DFT results

α-cristobalite SiO2(101) with 2.4 OSiMe3 and 2.4 OH per nm², reaction O-H* + SiMe3(NMe2) → O-SiMe3* + HNMe2 (first ligand exchange), lateral cell area of 1.63 nm²
functional: HSE06-D3(BJ)//r2SCAN+rVV10
remark: r2SCAN+rVV10 missed its lab check on barriers
activation barrier from the adsorbed state: 0.61 eV
ETS relative to separated reactants: 0.09 eV
Ea,rev (from adsorbed products): 1.24 eV
energetic span of the reaction path, desorption included (largest rise from any state to a later one): 0.61 eV

H-covered Si(001)-2×1 with unrebonded SB steps, reaction Si2H6(g) + H* → SiH3* + SiH4(g) (exchange with a surface group; the molecule's Si atom gives one of its own H atoms to the leaving group, and takes the surface's) at a surface Si atom at a step's edge, lateral cell area of 4.73 nm²
functional: ωB97M-V//r2SCAN+rVV10
remark: not checked against measurements
activation barrier from the adsorbed state: 1.73 eV
ETS relative to separated reactants: 1.34 eV
Ea,rev (from adsorbed products): 1.81 eV
energetic span of the reaction path, desorption included (largest rise from any state to a later one): 1.73 eV

NH2/NH-terminated amorphous Si3N4 (4.3 NH2/nm², 4.3 NH/nm²), reaction [C5H7O2]* + Hf(OiPr)4 → OiPr* + [C5H7O2]Hf(OiPr)3 (Hf(OiPr)4 = tetraisopropoxohafnium) at a full inhibitor layer of acetylacetone (enol) (bound by Hacac + NH2* → C5H7O2* + NH3; 3.4 per nm²), less one molecule per cell,, slab cell with a surface area of 1.16 nm²
functional: rev-vdW-DF2//r2SCAN+rVV10
remark: not checked against measurements; crowded by its periodic images; its edge-sharing tetrahedra may be unusually reactive; one patch of a glass that a learned potential made; the slab has a lower form
Ea from the adsorbed state: 3.01 eV